Computed values

Crystal	Symmetry	System	Method	Remark	Result
Ni6Ge2P	P-62m	at 2 GPa	LDA	-	DOS within ~0.2 eV of EF 0.212 states/eV per atom
Sn2Ag3Au3	Pmm2	under an applied pressure of 10 GPa	PBEsol	-	DOS within ~0.2 eV of EF 0.304 states/eV per atom
tantalum nitride	P6_3mc	-	PBE	-	DOS within ~0.2 eV of EF 0.207 states/eV per atom
PbTiPBr	-	isolated sheet, constrained to the ZrPbPBr lattice	PBEsol	-	DOS within ~0.2 eV of EF 0.653 states/eV per atom; spin polarization around the Fermi energy 12.54 %; maximum local spin moment 0.241 μB
RhP4	Immm	constrained to the CoP4 lattice	PBE+D3(BJ)	-	DOS within ~0.2 eV of EF 0.305 states/eV per atom
InPt5P	P4/mmm	(001) biaxial strain, ε∥ = +1.5%, ε⊥ = 0	PBEsol	-	DOS within ~0.2 eV of EF 0.176 states/eV per atom; elastic strain energy 10.82 meV per atom; average in-plane stress (tensile positive) 7.343 GPa
SnCdLi2	Fm-3m	-	revPBE	-	DOS within ~0.2 eV of EF 0.354 states/eV per atom; average Fermi velocity 9.203 10⁵ m/s
Ag3V	Pm-3m	uniaxial strain ∥ [111]: +1%	LDA	-	DOS within ~0.2 eV of EF 0.776 states/eV per atom; average Fermi velocity 3.231 10⁵ m/s; spin polarization around the Fermi energy 33.02 %; maximum local spin moment 2.627 μB
Mg2Sn	P63/mmc	on the lattice of Ti2Sn	revPBE	doubtful	DOS within ~0.2 eV of EF 0.237 states/eV per atom
InBN2	P-6m2	constrained to the GaBN2 lattice	vdW-DF-cx	-	DOS within ~0.2 eV of EF 0.271 states/eV per atom; average Fermi velocity 2.996 10⁵ m/s
In3Au2Sb	R3m	-	PW91	-	DOS within ~0.2 eV of EF 0.371 states/eV per atom
Ir3Pt	Pm-3m	-	r2SCAN	-	DOS within ~0.2 eV of EF 1.209 states/eV per atom; isotropic shear modulus μ (Hill approximation) 184.0 GPa; Young's modulus E in the Hill approximation 469.8 GPa; C11 546.3 GPa; C12 252.2 GPa; C44 213.8 GPa